With ωB97X, we obtain for tetragonal ordered Zn0.5Hg0.5S (space group #115) a theoretical band gap of 5.90 eV. Calculations on Al3PAs2 (space group I4/mmm) with PBEsol yield an E_form of -0.27 eV/atom.